crystal & system & method & remark & result \\
\hline
α-cristobalite SiO2(101) with 4.9 single silanols per nm² & band of the antisymmetric Hf-Cl stretch of Cl bonded to Hf (mixed with the skeletal bend at Si bonded to four O; 2 modes per cell) at the reacting site after the step Si-O-H* + HfCl4 → Si-O-HfCl3* + HCl (earlier: SiCl4 binds at O-H and loses Cl as HCl, then H2O replaces the grafted group's Cl with OH, releasing HCl (three times)), 1.6 nm² cell & DFT (PBEsol) & the product may have lower forms & mean bond distance of the stretching bonds 2.377 Å \\
Si(110) covered with hydrogen except at the reacting site & band of the antisymmetric Sn-Cl stretch of Cl bonded to Sn (2 modes per cell) at the reacting site after the step SnCl4(g) → SnCl3* + Cl* (at two bonded surface atoms (bare Si and bare Si)), 1.3 nm² cell & r²SCAN+rVV10 & the product may have lower forms & mean bond distance of the stretching bonds 2.341 Å; Cartesian spring constant between the bonded atoms along the internuclear axis 11.7 eV/Å² \\